formula	symmetry	method	result
CaNiZn	C2/m, monoclinic	r2SCAN meta-GGA	E_form -0.23 eV atom⁻¹
Ir3Ga2Al	P4/mmm, tetragonal	r2SCAN meta-GGA	mean Ir Bader volume 19.5 Å³; mean Ga Bader volume 9.7 Å³; mean Al Bader volume 4.2 Å³
HgCdO2	C2/m, monoclinic	r2SCAN meta-GGA	C44 2.8 GPa; C55 6.4 GPa; C66 23.3 GPa; C15 16.8 GPa; C25 14.1 GPa; C35 39.1 GPa
Cu2FeSiSe4	I-42m, tetragonal	r2SCAN meta-GGA	elastic shear modulus 28.7 GPa; Young's modulus E 75.9 GPa; Poisson's ratio 0.32; ρ 5.19 g cm⁻³; bulk modulus (K) 71.5 GPa; universal anisotropy index A^U 0.90
Rb3K3Te4Se2	P-62m	r²SCAN+rVV10	mean Rb Bader volume 30.4 Å³; mean K Bader volume 24.5 Å³; mean Te Bader volume 55.5 Å³; mean Se Bader volume 44.1 Å³
Ho2Ni3Si5	Ibam, orthorhombic	r2SCAN meta-GGA	5d-projected local density of states at the Fermi level per eV per holmium atom 0.28; 3d-projected local density of states at the Fermi level per eV per nickel atom 0.25; 3p-projected local density of states at the Fermi level per eV per silicon atom 0.16
YPt8P2	C2/m, monoclinic	r2SCAN meta-GGA	interband contribution to ε_2 at 3 eV 12; interband contribution to ε_2 at 5 eV 7.5
CsRbGeSe3	C2/m	r²SCAN+rVV10 shifted to the HSE06 gap	refractive index for 589 nm light polarised parallel to the b-axis 2.09; real part of the refractive index at 589 nm with the electric field 10° off the a axis 2.22; n(589 nm) nearly ⊥ ab 2.25
CoIrGaAl	F-43m	r2SCAN meta-GGA	Re(ε) at 633 nm -3.6; imaginary permittivity ε″ at 633 nm 21
Sc4SnCBi	Cmcm	r2SCAN meta-GGA	volume 21.5 A^3/atom
V4InC2As	P-6m2, hexagonal	r2SCAN meta-GGA	elastic shear modulus 113 GPa; Young's modulus E 275 GPa; Poisson's ratio 0.21; ρ 6.90 g cm⁻³; bulk modulus (K) 159 GPa; universal anisotropy index A^U 0.16
InPuBr5	P-1	r²SCAN+rVV10	E_form -1.34 eV atom⁻¹